{"formula": "(131)-oriented ScTi5N6 surface", "sg": "C2/m, no. 12", "xc": "r²SCAN", "work function [eV]": 2.5}
{"formula": "In5P3Te3", "sg": "Pmm2, no. 25", "xc": "Boltzmann equation in the hybrid HSE06", "share of the lattice thermal conductivity that is tunnelling between modes at 300 K by the Boltzmann equation in HSE06 [%]": 1.18, "mean width of the phonons, as a share of their frequency, at 300 K by the Boltzmann equation in HSE06 [%]": 1.00}
{"formula": "Ta3B2", "sg": "P4/mbm, no. 127", "xc": "r²SCAN+rVV10, for the best-conducting or the mean polarisation", "remark": "above a zero of ε1 at 1.49 eV that is too damped to count", "energy of the lowest plasmon for the best-conducting or the mean polarisation [eV]": 23.31}
{"formula": "Ca2PCl", "sg": "R-3m, no. 166", "xc": "r²SCAN+rVV10", "magnetic moment [μB/atom]": 0.0}